1. Sb2SeTe2, 2D sheet: BLYP mean in-plane Young's modulus of the sheet 58.08 N/m
2. AlSe (aluminum monoselenide), 2D sheet: DFT (LDA) mean in-plane Young's modulus of the sheet 31.83 N/m
3. WTe2 (tungsten ditelluride), 2D sheet: DFT-PBE mean in-plane Young's modulus of the sheet 86.12 N/m
4. PbI2, sheet: DFT-PBEsol mean in-plane Young's modulus of the sheet 13.37 N/m
5. PtO2 (platinum dioxide), 2D sheet: MACE-MPA-0 (machine-learned potential) mean in-plane Young's modulus of the sheet 115.6 N/m
6. WS2 (tungsten disulfide), 2D sheet: PBE+D3(BJ) mean in-plane Young's modulus of the sheet 145.9 N/m
7. InS (indium monosulfide), 2D sheet: DFT-PBEsol mean in-plane Young's modulus of the sheet 56.98 N/m
8. Ga3P2N, 2D sheet: DFT-r2SCAN mean in-plane Young's modulus of the sheet 79.94 N/m
9. BiOBr (bismuth oxide bromide), 2D sheet: DFT (LDA) mean in-plane Young's modulus of the sheet 90.98 N/m
10. GeSSe, 2D sheet: DFT-PBE mean in-plane Young's modulus of the sheet 72.27 N/m
11. ZnAl2S4 (zinc thioaluminate), 2D sheet: SevenNet-l3i5 (machine-learned potential) mean in-plane Young's modulus of the sheet 97.19 N/m
12. MoSeTe, 2D sheet: DFT-r2SCAN mean in-plane Young's modulus of the sheet 95.73 N/m